First-principles data

Crystal; Space group; Case; Theory; Calculated band gap [eV]
tetragonal TaMgSb; P4/nmm, tetragonal; -; HSE06 hybrid DFT; 0.0
rhombohedral AuYSe₂; R3̄m, rhombohedral; lattice parameters set to YAuS₂ values; WC; 1.1
orthorhombic PdPt₅Ge₂Si; Amm2, orthorhombic; -; r2SCAN meta-GGA; 0.0
cubic PtRuP; F4̄3m, cubic; -; HSE06 hybrid DFT; 0.0